Simulation summary

When adsorbed N<sub>2</sub>H<sub>4</sub> on Rh(111) (cyclopentadienyl precoverage 1.3 nm⁻²) (surface cell area 1.57 nm²) is calculated with r2SCAN+rVV10//rev-vdW-DF2 (remark: the same calculation in rev-vdW-DF2 missed its lab check on clean surfaces; the slab's lower magnetic state isn't used; the clean surface's cell may differ in width), the change in adsorption energy from the clean surface (positive if weaker) is 0.28 eV.
We ran r2SCAN+rVV10 on the band of the antisymmetric Ru-O stretch of O bonded to C and three Ru (one mode per cell) at the reacting site after the step MeOH → OMe* + H* (MeOH dissociates at a bond to H) on (2×2)-O/Ru(0001), 0.25 ML in hcp hollow sites (1.0 nm² cell) (remark: the product may have lower forms) and found that its mean length of the stretching bonds is 2.135 Å, its Cartesian force constant between the bond's two atoms (along the bond) is 5.4 eV/Å² and its share of the named motion in the band is 54 %.
We ran r²SCAN on an O atom (bonded to 4 Zn; 3.64 Å from the defect) at an O vacancy holding one H (charge -1; as H on metal; the missing O was bonded to 1 In, 1 Ga and 2 Zn; nearest metals Ga at 1.7 Å, Zn at 1.9 Å, Zn at 1.9 Å, In at 2.6 Å and Ga at 3.2 Å) in amorphous In-Ga-Zn oxide (In:Ga:Zn = 4:2:3) (remark: such values missed their lab check; a learned potential made the glass; metals trap two of the electrons, and in HSE06 such forms are almost never as stable as charge +1) and found that its quadrupole coupling C_Q of ¹⁷O is -1.30 MHz and its field-gradient asymmetry η is 0.60.
When a bilayer of GaSe-type Ga2SSe (Se-Ga-Ga-S from the bottom) on HfS2 sliding from AbC AbbA to AbC BccB stacking (sites lettered from the bottom, anions in capitals, strained to a common lattice) is calculated with rev-vdW-DF2 (remark: not checked against measurements; sensitive to the choice of valence shells), the interlayer binding energy (in AbC AbbA stacking) is 17.65 meV/Å², the sliding barrier (out of AbC AbbA stacking) is 19.51 meV per unit cell, the sliding barrier per area (out of AbC AbbA stacking) is 1.687 meV/Å², the sliding barrier (out of AbC BccB stacking) is 6.85 meV per unit cell and the peak interlayer shear stress (out of AbC AbbA stacking) is 358 MPa.
We ran r2SCAN molecular dynamics on one impact of a neutral 35 eV Ar atom on GaN(0001) with three Cl for every four top Ga atoms (incident along the normal, aimed at a point 0.1 Å from the highest atom, which is Cl, on a line that passes 0.13 Å from Cl 2.1 Å above the top and 0.40 Å from Ga at the top, slab at 0 K, depths below the host's highest atom, negative above it) (remark: one trajectory, not a mean) and found that its distance from the projectile to its nearest atom (at 1 fs) is 3.67 Å, its distance from the projectile to its nearest atom (at 6 fs) is 3.02 Å, its distance from the projectile to its nearest atom (at 11 fs) is 2.38 Å, its distance from the projectile to its nearest atom (at 16.3 fs) is 1.78 Å, its distance from the projectile to its nearest atom (at 21.5 fs) is 1.48 Å and its distance from the projectile to its nearest atom (at 26.1 fs) is 1.67 Å.
We ran r²SCAN on antipolar orthorhombic (Pbca) ZrO2 with Sr on 3.12% of the cation sites, compensating vacancies on 1.56% of the O sites and uncompensated vacancies on 3.12% of the O sites (stress-free, one quasi-random Zr31SrO61 cell) (remark: not checked against measurements) and found that its shortest edge of the pseudocubic cell is 5.048 Å, its middle edge of the pseudocubic cell is 5.111 Å and its longest edge of the pseudocubic cell is 5.270 Å.
We ran r²SCAN on diffusion of interstitial nickel in sinoite (Si2N2O) (path: the lowest for long-range travel along one line, charge 0) (remark: a rival form or path lies close; it may have changed its form; not checked against measurements) and found that its migration barrier at -2% biaxial strain in the (001) plane is 0.808 eV.
When interstitial F in the subsurface of Al-terminated θ-CuAl2(001) (1.4 F atoms/nm², most stable site up to 2.15 Å deep) is calculated with rev-vdW-DF2, the vibrational frequency of F in the fixed host (lowest of three modes) is 202 cm⁻¹, the vibrational frequency of F in the fixed host (middle of three modes) is 209 cm⁻¹ and the vibrational frequency of F in the fixed host (highest of three modes) is 463 cm⁻¹.
When the gas-phase protolysis Mo(CH3O)2F4 + CH3OH → Mo(CH3O)3F3 + HF is calculated with transition-state theory with Eckart tunneling on ωB97M-V//ωB97X-D3(BJ) (remark: this method missed its lab check on rates), the log10 of the reaction probability per collision (100 °C, high-pressure limit) is -11.7, the log10 of the reaction probability per collision (200 °C, high-pressure limit) is -10.4, the log10 of the reaction probability per collision (300 °C, high-pressure limit) is -9.6 and the log10 of the reaction probability per collision (400 °C, high-pressure limit) is -9.0.
When extra O atom at an interstitial site near the amorphous SiO2/amorphous InGaZnO4 interface (4.7 Å into the amorphous InGaZnO4 from interface 1, bonded to 1 Ga + 1 In + 1 O at charge +2, bonded to 2 Ga + 2 In at charge -2, Fermi level at the VBM of amorphous InGaZnO4, against O2 molecules) is calculated with r²SCAN (remark: one site in one model; includes a wider rearrangement of the stack; not converged with the cell's size; not checked against measurements), the formation energy (charge -1) is 2.16 eV and the formation energy (charge -2) is 2.71 eV.
We ran r²SCAN on an In atom (bonded to 5 O; to 6 O without the defect; 3.01 Å from the defect) at interstitial H (charge -1; as a hydroxyl; nearest metals In at 2.5 Å, In at 2.6 Å, In at 2.7 Å, In at 2.7 Å and In at 3.0 Å) in In-Ga-Zn oxide (amorphous, 10:1:1 metal atomic ratio) (remark: such values missed their lab check, which had only other elements; a learned potential made the glass; it may ionize in a larger cell; metals trap two of the electrons, and in HSE06 such forms are almost never as stable as charge +1; includes a lasting rearrangement of the glass) and found that its quadrupole coupling C_Q of ¹¹⁵In is -92 MHz and its field-gradient asymmetry η is 0.67.
When the band of the antisymmetric B-Cl stretch of Cl bonded to B (mixed with the skeletal bend at B bonded to two Cl and O; one mode per cell) at the reacting site after the step O-H* + BCl3 → O-BCl2* + HCl on alpha-cristobalite SiO2 (101) surface carrying 4.9 × 10¹⁴ single silanols/cm² (1.6 nm² cell) is calculated with r2SCAN+rVV10 (remark: not checked against measurements; the product may have lower forms), the infrared intensity (per cell, field normal to the surface) is 31 km/mol.
We ran r2SCAN molecular dynamics on one impact of a neutral 4 eV Xe atom on Pt(111) without adsorbates (incident at 45° from the normal, on a line that passes 1.61 Å from Pt at the top and 0.84 Å from Pt at the top, slab at 0 K, depths below the host's highest atom, negative above it) (remark: one trajectory, not a mean) and found that its depth of the projectile (at 142.4 fs) is -2.18 Å, its depth of the projectile (at 178.4 fs) is -2.31 Å, its depth of the projectile (at 244.4 fs) is -2.88 Å, its depth of the projectile (at 304.4 fs) is -3.47 Å, its depth of the projectile (at 334.4 fs) is -3.77 Å and its depth of the projectile (at 394.4 fs) is -4.35 Å.
When the reaction SiH2I2* → SiH2I* + I* on Si-terminated PtSi(011) (axes b < a < c) precovered with 17.7 Pt per nm² (1.58 nm² cell) is calculated with harmonic transition-state theory on RPBE//rev-vdW-DF2 (remark: an adsorbed state may be short-lived; it may split as it lands; the saddle is mainly another motion than the bond's breaking; further bonds break past the saddle), the log10 of the forward rate constant in s⁻¹ (200 °C) is 10.6, the log10 of the forward rate constant in s⁻¹ (300 °C) is 10.9 and the log10 of the forward rate constant in s⁻¹ (400 °C) is 11.1.
We ran HSE06 on a Tc_Al center in 2H-AlN (net spin 0 μB at charge 0 and 1 μB at charge -1, in a metastable form at charge -1) (remark: such values missed their lab check) and found that its relaxation energy (charge 0, from the geometry of charge -1) is 0.79 eV, its Huang Rhys factor (charge 0, from the geometry of charge -1) is 12, its effective phonon energy (charge 0, along the 0/-1 configuration coordinate) is 57 meV, its relaxation energy (charge -1, from the geometry of charge 0) is 0.74 eV, its Huang Rhys factor (charge -1, from the geometry of charge 0) is 12 and its effective phonon energy (charge -1, along the 0/-1 configuration coordinate) is 53 meV.
We ran ωB97M-V//ωB97X-D3(BJ) on the ligand redistribution HfF4(g) + SnCl4(g) → HfClF3(g) + SnCl3F(g) (remark: not checked against measurements) and found that its transition-state enthalpy at 298 K (relative to the separated reactants, singlet path, step 1 of 2) is -12.5 kJ/mol.
When an O atom (bonded to 2 In and 2 Zn; to 1 In and 2 Zn without the defect; 3.68 Å from the defect) at an O vacancy (charge +2; the missing O was bonded to 4 Zn; nearest metals Zn at 1.5 Å, Zn at 1.9 Å, Zn at 2.8 Å, Zn at 2.9 Å and Zn at 3.0 Å) in amorphous In-Zn oxide (In:Zn = 1:3) is calculated with r²SCAN (remark: such values missed their lab check; a learned potential made the glass; includes a lasting rearrangement of the glass), the quadrupole coupling C_Q of ¹⁷O is -1.34 MHz and the field-gradient asymmetry η is 0.89.
When an O atom (bonded to 2 In and 1 Ga; 3.40 Å from the defect) at an O vacancy (charge +2; the missing O was bonded to 2 In and 1 Ga; nearest metals Ga at 2.0 Å, In at 2.5 Å, In at 3.0 Å, In at 3.2 Å and Ga at 3.4 Å) in a-InGaO (In:Ga = 3:1) is calculated with r²SCAN (remark: not checked against measurements; a learned potential made the glass; includes a lasting rearrangement of the glass; without the cell's charged background, about 0.2 eV higher per unit of positive charge; with the core hole its sign may differ), the initial-state O 1s binding-energy shift (relative to its element's mean in the defect-free film) is 0.12 eV and the initial-state O 1s binding-energy shift (relative to the same atom without the defect) is 0.13 eV.
When a freestanding (111) thin film (t = 0.76 nm) of CoSi in P2_13 (12 atomic layers, unlike faces with the top one Co-terminated and cut 0.71 Å above the next Si layer, with 3 O atoms/nm² adsorbed in an ordered layer on the top face) is calculated with PBEsol on rescaled r2SCAN geometries (remark: this method missed its lab check on elements' work functions), the work function (mean of the top and bottom faces) is 5.04 eV.
We ran r2SCAN+rVV10 on the etch step (*Ge)2(*GeF)SiF → the surface without it + SiF2(g) (SiF2 leaving, with its neighbour's F) on Si0.5Ge0.5(100)-(2×1) surface, each dimer atom capped by one F (at a site where one Si atom starts bonded to F at 1.59, Ge at 2.38, Ge at 2.39, Ge at 2.46 Å, 1.22 nm² cell) (remark: for the first to leave a perfect terrace; one random arrangement of the alloy) and found that its zero-point correction to the reaction energy (to the separated products) is -0.10 eV.
When Zr solute in HfN in Fm-3m (rich limits set by the pure elements or spontaneous vacancies, ignoring other compounds) is calculated with r²SCAN (remark: this method missed its lab check), the equilibrium activation energy of diffusion by Hf vacancies, from its most stable site (Hf-rich) is 5.63 eV and the equilibrium activation energy of diffusion by Hf vacancies, from its most stable site (N-rich) is 4.75 eV.
We ran r2SCAN+rVV10 on zinc blende AlN with Be on 18.8% of the cation sites and compensating vacancies on 6.25% of the N sites (stress-free, one quasi-random Al39Be9N45 cell) and found that its volume per cation site is 20.29 Å³.
We ran optB88-vdW on rev-vdW-DF2 geometries on an ordered monolayer of the thiol C12H26S (R-SH → RS* + ½ H2, R = dodecyl) on adsorbate-free ZrN(100) (3.82 molecules per nm², 2 per cell) (remark: not checked against measurements) and found that its reaction energy per molecule (from the uncoated surface and the gas, negative if favourable) is -3.37 eV.
We ran RPBE on Ru segregated to the Σ3 (112)[1-10] coherent twin STGB in body-centred cubic W (1.36 solute atoms per nm²) (remark: the same calculation in r2SCAN missed its lab check) and found that its segregation energy from its most stable site in bulk W (negative if bound) (most stable site) is -0.58 eV.
We ran r2SCAN on r2SCAN+rVV10 geometries on a C atom (bonded to 3 H and C; one of 4 alike) of intact adsorbed Zr(NEtMe)4 on uncovered (111) face of copper (coverage 0.67 per nm²) (remark: the hole is probably overscreened in this small cell; a charge-transfer final state, so the main line may lie higher) and found that its Bader charge of C (with the core hole, counting its charge) is -1.13 e and its adsorbate's gain of Bader electrons with the core hole (which overstates the charge transfer) is 0.61.
We ran r2SCAN+rVV10 on one He atom in a-CaMgSi2O6 (at one cell's lowest site, centred 2.6 Å from the nearest atom of the undisturbed glass, closest contact He to O 2.63 Å, at rest) (remark: a learned potential made the glass) and found that its harmonic wavenumber of the guest with the glass held still (highest mode) is 310 cm-1, its harmonic wavenumber of the guest with the glass held still (2nd highest mode) is 220 cm-1 and its harmonic wavenumber of the guest with the glass held still (3rd highest mode) is 210 cm-1.
When an O atom (bonded to 2 In and 2 Zn; 3.48 Å from the defect) at two interstitial H from a split H2 (charge 0; as one H on metal and a hydroxyl; the metals nearest to either H are Zn at 1.7 Å, In at 2.1 Å, In at 2.6 Å, In at 2.8 Å and In at 2.9 Å) in amorphous In-Zn oxide (In:Zn = 2:1) is calculated with r²SCAN (remark: not checked against measurements; a learned potential made the glass; with the core hole its sign may differ), the initial-state O 1s binding-energy shift (relative to its element's mean in the defect-free film) is 0.07 eV and the initial-state O 1s binding-energy shift (relative to the same atom without the defect) is 0.29 eV.
When cyclo-CH2CH2CH2CHCHCH adsorbed on the Si/Ti-terminated Ti5Si3(0001) surface is calculated with rev-vdW-DF2 (remark: the program warned about an electronic state), the shortest bond from adsorbate C to surface Ti is 2.30 Å, the shortest bond from adsorbate H to surface Ti is 1.96 Å, the longest C-C bond length within the adsorbate is 1.55 Å and the C-H bond length within the adsorbate is 1.14 Å.
We ran rev-vdW-DF2 on CH3CHCHC surface species on a Ni2Al3(10-11) slab with aluminum termination (remark: this method missed its lab check) and found that its formation energy (against CH4(g) and H2(g)) is 3.24 eV.
We ran harmonic transition-state theory on r2SCAN+rVV10//rev-vdW-DF2 on the reaction NH3* + I* → NH2* + HI* on Al/Cu-terminated η2-CuAl(001) (axes b < c < a) (remark: the same calculation in rev-vdW-DF2 missed its lab check on barriers) and found that its log10 of the backward rate constant in s⁻¹ (300 °C, per site at unit coverages) is 9.4.
When the band of the antisymmetric Zr-O stretch of OH bonded to In and Zr (mixed with the bend of OH bonded to In and Zr; one mode per cell) at the reacting site after the step O-ZrCl3* + H2O → O-ZrCl2(OH)* + HCl (earlier: ZrCl4 binds at O-H and loses Cl as HCl) on a-InGaZnO4 with 6.9 surface OH sites per nm² (1.2 nm² cell) is calculated with r2SCAN+rVV10 (remark: one small patch, and a learned potential made the glass; other bonds also changed, which the equation doesn't show; the product may have lower forms), the mean length of the stretching bonds is 2.125 Å, the Cartesian force constant between the bond's two atoms (along the bond) is 8.4 eV/Å² and the share of the named motion in the band is 50 %.
We ran r2SCAN with HSE06 band edges on a Ba_Ge center in rutile GeO2 in P4_2/mnm (remark: a further charge may be stable) and found that its highest stable charge is 0.00 e and its lowest stable charge is -2 e.